At the DFT (r2SCAN) level, Mg3Ge2 in P43212 shows an interband ε2 (3 eV) of 19 and an interband ε2 (5 eV) of 4.8.

According to r2SCAN+rVV10, C16H14Cu2I2S2 in P-1 has an elastic constant (C44) of 3.7 GPa, an elastic constant (C55) of 5.3 GPa, an elastic constant (C66) of 9.1 GPa, an elastic constant (C14) of -1.1 GPa, an elastic constant (C15) of 0.4 GPa and an elastic constant (C16) of -0.2 GPa.